Calculated properties

compound & space group & case & functional & remark & result & expt. \\
\hline
intermetallic Ir$_4$Co & - & (0001)-oriented film, about 11 Å thick ({111} on the underlying cubic axes), with Rh for the outermost Ir & PBEsol & - & E$_{vac}$ − E$_F$ 5.24 eV & - \\
indium antimonide InSb & P3m1 & Se-on-In substitution ($\mathrm{Se_{In}}$), 1 in 18 & HSE06 & - & calculated width of the largest electronic gap close to E$_F$ 0.369 eV; net spin magnetization integrated over the cell 1 μ_B; highest spin moment of any atom 0.042 μ_B & undoped InSb (cubic, F-43m): band gap 0.18 eV (300 K) \\
intermetallic Sr$_2$Pt$_3$AgAl$_4$ & P-4m2 & Ca-on-Sr substitution ($\mathrm{Ca_{Sr}}$), 1 in 8 & PET-OMAD-S (machine-learned potential) & - & energy of substitution -0.15 eV & - \\
intermetallic Au$_2$Sn$_3$ & R-3c & (10-11) slab, 11.7 Å film & PBEsol & - & E$_{surf}$ 0.52 J m⁻² & - \\
intermetallic CaAg$_2$Ga & R-3m & - & PBEsol & - & elastic modulus C$_{13}$ 28.63 GPa; elastic modulus C$_{33}$ 31.91 GPa; elastic modulus C$_{44}$ 21.41 GPa; Poisson's ratio from the Hill-averaged bulk and shear moduli 0.272; longitudinal wave speed c$_L$ in a polycrystal 3.417 km/s; aggregate shear-wave velocity V$_S$ 1.913 km/s & - \\
ruthenium tin sulfide Ru$_3$Sn$_2$S$_2$ & R-3m & - & HSE06 & - & mean density of states in a window of roughly ±0.4 eV centred on E$_F$ 0.678 states/eV per atom & - \\
intermetallic ScRh$_3$ & Pm-3m & (3 1 1) slab, 7.0 Å film & HISS & doubtful: it includes the strain energy of another functional's geometry & E$_{surf}$ 2.33 J m⁻² & - \\
gallium vanadium oxide GaVO$_4$ & C2/m & - & optB88-vdW & - & hole effective mass (harmonic mean over directions) 1.983 m_0 & - \\